W2C [P-31m], dissolved Zn, rich limits set by the pure elements or spontaneous vacancies, ignoring other compounds | PBEsol on r²SCAN geometries (remark: the same calculation in r2SCAN missed its lab check) | activation energy for W-vacancy-mediated diffusion at equilibrium under W-rich conditions, referenced to the most stable site: 4.57 eV | activation energy for W-vacancy-mediated diffusion at equilibrium under C-rich conditions, referenced to the most stable site: 4.47 eV